Relaxed structures from a DFT study of an In vacancy near the interface of HfO2 on In-terminated InAs(001)

They can include metastable forms and reference structures, such as a clean host or a free molecule. Learned potentials proposed many of the starting structures, and made any amorphous part.

A periodic cell (As80H4Hf84In95O190, charge -3), relaxed in HSE06:
453
Lattice="12.2171 12.2171 0 -12.2171 12.2171 0 -0.5656 0.4822 28.2393" pbc="T T T"
In -6.561 9.563 0.017
O -11.314 12.985 0.024
In 5.971 9.336 0.107
In -0.333 15.031 0.219
In -6.334 15.661 0.207
In -0.196 2.785 0.282
O 0.636 13.022 0.276
In 2.895 5.893 0.405
In -3.678 6.837 0.446
In 5.863 15.377 0.42
In -3.436 19 0.439
In 9.28 11.858 0.481
In -3.133 11.952 0.576
In 3.146 18.005 0.649
In -9.401 12.328 0.792
As 4.496 7.672 1.648
As -1.627 7.943 1.57
As 4.339 13.564 1.564
As -1.487 20.17 1.663
As 1.146 4.544 1.812
As -7.732 7.771 1.792
As 7.366 10.765 1.846
As -7.69 13.985 1.848
As 1.205 16.698 1.769
As 7.37 17.037 1.779
As -4.758 17.087 1.762
As 0.732 9.783 1.927
As -4.976 10.692 1.862
As -1.92 13.838 1.873
As 10.369 13.785 1.866
As 1.306 22.896 2.084
In 0.289 12.334 2.306
In -0.397 6.279 3.202
In 2.914 9.177 3.216
In 3.001 15.198 3.16
In -0.226 18.405 3.195
In 2.85 3.204 3.314
In -3.151 9.232 3.299
In 9.035 9.226 3.271
In 5.865 12.438 3.297
In 8.86 15.462 3.305
In -6.277 6.294 3.421
In 5.929 6.298 3.364
In 11.988 12.334 3.404
In -6.294 12.353 3.377
In -3.352 15.433 3.355
In 2.913 21.335 3.412
As 1.32 13.69 4.545
As -1.585 10.927 4.601
As -1.757 4.683 4.841
As 1.328 7.642 4.779
As 4.422 10.743 4.769
As -1.731 16.915 4.809
As 4.332 16.895 4.779
As 1.351 1.652 4.869
As 4.36 4.748 4.851
As -4.724 7.792 4.899
As 7.503 7.766 4.87
As -7.828 10.788 4.885
As 10.445 10.795 4.891
As -4.789 13.862 4.92
As 7.423 13.872 4.873
As 1.295 19.847 4.86
In -0.252 9.284 6.168
In 2.796 12.259 6.205
In -0.147 15.25 6.157
In -3.156 12.207 6.261
In 5.849 15.403 6.341
In -0.192 21.458 6.339
In -0.195 3.189 6.36
In -3.263 6.21 6.389
In 2.795 6.222 6.394
In -6.27 9.29 6.406
In 5.929 9.289 6.359
In -9.369 12.309 6.378
In 8.931 12.333 6.399
In -6.348 15.407 6.37
In 2.829 18.349 6.381
In -3.235 18.414 6.376
As -1.694 7.757 7.85
As 1.332 10.724 7.797
As -1.683 13.815 7.798
As 4.288 13.831 7.811
As 4.386 7.749 7.878
As -4.718 10.801 7.926
As -7.881 13.885 7.91
As 10.51 13.85 7.888
As 1.255 16.835 7.863
As -4.812 16.937 7.898
As 7.377 16.927 7.894
As 4.368 19.943 7.871
As -1.719 19.95 7.903
As 1.344 22.97 7.892
As 1.286 4.715 7.958
As 7.446 10.782 7.951
In -0.173 12.257 9.313
In 5.833 12.344 9.348
In -3.194 15.389 9.289
In 8.975 15.426 9.342
In 5.884 6.256 9.44
In -3.206 9.214 9.439
In 2.867 9.278 9.399
In -6.314 12.337 9.362
In 2.822 15.373 9.396
In -0.199 18.436 9.433
In 5.875 18.463 9.443
In 2.886 21.46 9.435
In -0.2 24.493 9.384
In 2.825 3.199 9.456
In -0.22 6.299 9.465
In -3.227 21.442 9.472
As -4.745 13.897 10.795
As 7.426 13.887 10.791
As -1.811 4.778 10.948
As -1.567 10.674 10.941
As -7.782 10.776 10.94
As 4.409 10.775 10.945
As 1.274 13.822 10.885
As -10.949 13.85 10.915
As -1.805 16.962 10.935
As 4.305 4.8 10.994
As -4.8 7.741 11.013
As 1.335 7.815 11.023
As 4.286 16.985 10.966
As -4.809 19.96 11.03
As 1.319 19.997 11.009
As -1.596 22.898 10.977
In -3.256 12.224 12.175
In 8.93 12.249 12.195
In -6.221 15.49 12.293
In 5.974 15.483 12.3
In -0.291 3.191 12.375
In -9.375 12.318 12.361
In 2.825 12.31 12.376
In -0.28 15.371 12.353
In -3.295 6.255 12.601
In 2.795 6.327 12.625
In -6.246 9.32 12.58
In 5.946 9.324 12.585
In -3.285 18.461 12.585
In 2.798 18.521 12.604
In -0.02 9.337 12.732
In -0.027 21.534 12.728
As -7.724 13.875 13.664
As -1.973 13.871 13.726
As 4.488 13.86 13.674
As 10.219 13.906 13.735
As -4.48 10.767 13.933
As 7.698 10.785 13.941
As 1.239 4.598 14.014
As 1.241 16.794 13.989
As -4.875 16.882 14.113
As 7.33 16.88 14.117
As -1.633 7.649 14.165
As -7.929 7.94 14.156
As 4.287 7.948 14.186
As -10.718 11.035 14.216
As 1.509 11.019 14.243
As -1.646 19.868 14.163
In -6.194 12.352 15.102
In 5.992 12.35 15.155
In -9.125 15.394 15.221
In 3.09 15.384 15.216
In -0.384 0.453 15.314
In -0.382 12.631 15.328
In -0.685 5.556 15.539
In -3.664 14.932 15.479
In 8.544 14.957 15.518
In -0.684 17.754 15.494
In -6.624 18.294 15.475
In 5.582 18.296 15.472
In -2.748 9.427 15.744
In -2.788 21.678 15.702
In -8.979 9.734 15.935
In 3.231 9.708 15.995
O -1.147 23.052 16.045
O -2.117 4.149 16.139
O 3.916 4.909 16.071
O -1.117 10.798 16.081
O -2.13 16.359 16.102
O 3.919 17.113 16.063
O -7.065 10.834 16.212
O 5.131 10.825 16.265
O -5.527 13.917 16.422
O 6.675 13.905 16.47
O -9.513 13.987 16.623
O 2.704 13.959 16.601
O -0.154 1.999 16.815
O -0.151 14.223 16.785
H -3.997 9.329 16.919
H 8.234 9.357 16.934
O -2.79 13.938 17.18
O 9.407 13.971 17.22
O 1.569 21.531 17.308
O 1.571 9.284 17.36
O 5.625 6.363 17.623
O -1.303 8.37 17.595
O 5.633 18.558 17.618
O -3.776 18.803 17.632
O -1.318 20.618 17.57
O -0.416 5.392 17.719
O -3.736 6.549 17.682
O -0.434 17.623 17.667
Hf -0.267 22.377 17.746
O -8.089 9.092 17.796
Hf -0.255 10.131 17.808
Hf -1.508 15.469 17.82
Hf -1.5 3.261 17.86
O 4.113 9.077 17.869
Hf 1.45 13.951 18.029
Hf 3.865 5.341 18.078
Hf -10.761 13.956 18.059
Hf 3.87 17.529 18.075
Hf -6.527 10.391 18.17
Hf 5.651 10.384 18.229
O -11.421 11.986 18.32
O 0.786 11.981 18.302
Hf -6.358 14.061 18.265
Hf 5.839 14.052 18.309
O -7.481 15.632 18.328
O 4.694 15.595 18.331
O -4.669 11.424 18.526
O -7.292 12.318 18.487
O 4.903 12.312 18.539
Hf -1.968 18.974 18.483
O 2.306 3.959 18.593
Hf -1.931 6.756 18.566
O -2.095 10.905 18.622
O 10.108 10.936 18.624
O 7.52 11.434 18.557
O 2.276 16.174 18.551
O 2.296 6.574 18.692
O 2.306 18.797 18.676
Hf -3.118 12.735 18.805
Hf 9.064 12.753 18.827
Hf -5.124 6.824 18.972
O -5.295 8.909 18.968
O 6.921 8.918 18.976
Hf -5.128 19.065 18.966
O -2.479 16.851 19.118
Hf 2.581 20.94 19.08
O 0.118 3.124 19.225
O -2.457 4.618 19.183
Hf 2.538 8.722 19.16
O -4.644 14.275 19.247
O 0.101 15.35 19.2
O 7.552 14.283 19.298
Hf 0.767 17.418 19.437
Hf 0.783 5.226 19.483
O -2.189 14.39 19.622
O -2.194 2.157 19.675
Hf -3.579 9.992 19.743
Hf 8.629 10.001 19.739
O -9.588 13.572 19.695
O 2.593 13.568 19.676
O 0.46 21.876 19.674
O 0.49 9.656 19.753
O -9.314 10.635 19.76
O 2.893 10.648 19.81
O -3.203 7.818 19.87
O -0.458 19.131 19.94
O -3.209 20.013 19.859
O -0.431 6.874 20.029
O 4.355 17.379 20.043
O -5.008 5.089 20.052
O 4.366 5.204 20.055
O -4.981 17.337 20.065
O -7.892 7.98 20.179
O -6.867 10.493 20.224
Hf -8.675 15.483 20.219
O 4.327 7.98 20.28
O 5.332 10.475 20.298
Hf 3.466 15.473 20.251
Hf -3.733 15.752 20.308
Hf -10.996 11.528 20.421
Hf 1.206 11.581 20.422
O -7.124 14.132 20.402
Hf 8.462 15.769 20.351
Hf -7.955 12.165 20.462
Hf 4.222 12.157 20.503
O 5.035 14.134 20.46
O -0.528 12.603 20.55
O 11.738 12.565 20.603
O -3.183 11.869 20.726
O 8.989 11.877 20.756
O 2.175 4.94 21.048
O 2.141 17.182 20.97
Hf -0.698 2.411 21.136
O 1.863 7.873 21.083
Hf -0.69 14.624 21.121
O 1.825 20.123 21.083
O -2.013 21.778 21.24
O -1.982 9.546 21.285
Hf -0.069 20.679 21.264
O -0.286 4.535 21.434
O -0.291 16.828 21.374
Hf 3.456 18.792 21.4
Hf 3.467 6.581 21.479
O -5.379 7.323 21.465
Hf -0.016 8.504 21.504
Hf -6.601 8.963 21.509
O -5.377 19.546 21.491
Hf 5.614 8.956 21.598
O -4.542 9.778 21.69
O 7.657 9.777 21.721
O -9.554 12.196 21.829
O 2.619 12.29 21.835
O 1.211 14.818 21.839
O 1.2 2.526 21.896
O -6.397 12.365 21.925
O -2.466 15.492 21.938
O -2.509 3.286 22.027
O -3.411 5.826 22.006
Hf -3.398 7.944 21.982
O 5.76 12.355 21.963
O -5.239 15.536 21.997
O 6.932 15.522 22.045
Hf -3.353 20.181 22
Hf -1.639 11.535 22.091
Hf 10.553 11.558 22.104
O -3.378 18.077 22.058
O 0.367 10.651 22.151
O 0.384 22.705 22.161
Hf -5.369 5.31 22.339
O -8.466 15.102 22.25
O 3.708 15.19 22.288
Hf -5.367 17.544 22.261
O 4.959 17.891 22.516
O -1.494 7.362 22.587
Hf -6.669 14.175 22.605
Hf 5.458 14.202 22.634
O -7.301 17.746 22.564
O -1.37 19.668 22.602
O -1.091 1.202 22.717
Hf -1.706 5.178 22.827
O -8.005 8.126 22.764
O -0.956 13.398 22.761
Hf -1.678 17.316 22.801
Hf 1.375 4.441 22.86
O 4.3 8.007 22.9
Hf 1.403 16.771 22.865
O -6.618 10.15 23.235
Hf 7.129 11.464 23.246
Hf -9.84 13.684 23.227
Hf -5.009 11.427 23.294
Hf 2.242 13.751 23.276
O 2.698 18.198 23.289
O 2.591 6.044 23.44
O 5.618 10.098 23.378
O -3.1 12.26 23.406
O 0.547 8.49 23.549
O 8.999 12.316 23.461
O 0.112 5.699 23.792
O 0.059 17.903 23.835
O -3.599 8.118 23.974
Hf 9.835 14.25 24.029
O -3.571 20.294 23.963
O -1.374 22.938 24.04
O -1.027 3.547 24.138
O -1.364 10.313 24.075
O -8.09 13.306 24.118
O -5.479 13.305 24.103
O 6.626 13.286 24.129
O 4.02 13.357 24.112
Hf -2.257 14.104 24.137
O -1.102 15.759 24.107
O 1.961 3.217 24.326
O -5.396 5.35 24.341
O -11.189 12.724 24.348
O 1.858 15.518 24.331
O -5.386 17.632 24.309
Hf 0.799 10.537 24.443
Hf 4.497 18.472 24.417
Hf 0.714 22.882 24.398
Hf 4.693 6.172 24.477
O 2.891 10.637 24.466
O 1.174 12.608 24.533
Hf -1.652 8.31 24.646
Hf -7.953 9.331 24.561
O 0.37 20.864 24.639
O -2.508 5.54 24.666
Hf 4.306 9.264 24.741
O -9.481 10.665 24.71
O -2.382 17.966 24.656
Hf -1.573 20.043 24.762
O -3.791 15.246 24.881
Hf 1.371 7.171 24.969
O -6.461 7.886 25.032
O -4.469 10.59 25.038
O 7.752 10.564 25.042
O 8.33 15.18 24.97
O 5.873 7.863 25.166
O 3.171 19.959 25.234
O 3.35 7.565 25.383
O -8.04 16.764 25.413
O 4.146 16.849 25.398
O 10.632 13.238 25.56
Hf -0.731 4.921 25.733
Hf 9.635 11.267 25.681
O -1.476 13.266 25.691
Hf -0.577 17.033 25.707
Hf -4.575 20.791 25.746
O -0.598 7.034 25.79
Hf -4.73 8.634 25.789
Hf -3.922 17.095 25.842
Hf -4.056 4.859 25.893
O 1.092 9.082 25.858
Hf 3.629 12.297 25.932
Hf -8.305 12.301 26.048
Hf 6.89 13.968 26.04
Hf -5.2 14.088 25.965
O -2.448 21.378 25.992
O 1.377 5.407 26.078
O -7.224 10.481 26.097
Hf -2.434 11.266 26.067
Hf 1.323 19.717 26.142
Hf 2.533 3.756 26.239
O -2.632 9.14 26.156
O -0.279 11.194 26.231
O 1.365 17.655 26.248
O -0.689 19.058 26.228
Hf -11.862 13.337 26.276
Hf 2.579 16.033 26.304
O 0.186 23.45 26.292
O 4.672 10.382 26.436
O 2.544 14.012 26.45
O -9.761 13.806 26.493
O 0.255 3.231 26.593
O -4.241 6.719 26.638
Hf 0.578 13.188 26.611
O -4.024 18.949 26.635
O 8.222 12.717 26.698
O -3.963 12.82 26.696
O 5.233 13.168 26.71
O -6.912 13.495 26.713
O 0.309 15.377 26.653
O -5.343 15.937 26.93
O -2.179 16.588 26.928
O -2.182 4.441 27.042
O 6.791 15.776 27.013
O 2.072 11.695 27.091
H 2.867 19.301 27.366
H 1.557 7.588 27.65
O 0.944 20.891 27.602
O -5.394 8.873 27.681
O 7.133 8.857 27.702
In 0.85 10.077 27.691
O 10.076 11.17 27.688
O -8.766 11.543 27.88
O 3.368 4.604 27.95
O -2.354 11.177 27.968
O 3.444 16.682 28.044
In -0.379 22.327 28.18
